{"formula": "a free-standing (101) film of 5 cation layers cut from tetragonal (P42/nmc) HfO2", "case": "indexed on a 3.6 × 3.6 × 5.2 Å cell, with 4 × (O replaced by 2 F) on each face per 45 Å² cell", "xc": "r2SCAN+rVV10", "remark": "not checked against measurements; it may have no barrier to the lower form; only metastable", "surface stress along the cell's 7.13 Å edge (positive if tensile) [N/m]": 1.28, "surface stress perpendicular to the cell's 7.13 Å edge (positive if tensile) [N/m]": 0.58, "magnitude of the shear surface stress along the cell's 7.13 Å edge [N/m]": 0.16}